Computed values

formula; space group; case; theory; result
IrPS; No. 198; [001] axis strained uniaxially by +3.6%; HSE03; "computed smallest direct gap 2.875 eV; energy relative to the unstrained cell 25.37 meV/atom; uniaxial stress, positive in tension 14.59 GPa"
Ga3AlP4; Amm2; -; DFT-HSE06; computed smallest direct gap 2.298 eV
ordered Ga0.5Al0.5N; No. 160; +2% (0001) biaxial strain; DFT-HSE06; computed smallest direct gap 3.799 eV
barium nitride hydride; No. 160; -; DFT-PBEsol; computed smallest direct gap 1.434 eV